First-principles data

* SrCaO4 (C2/m): MACE-MPA-0 (machine-learned potential) (remark: doubtful: it relaxed to a cell whose proportions differ from the given one's by over 8%) E<sub>form</sub> -2.1 eV per atom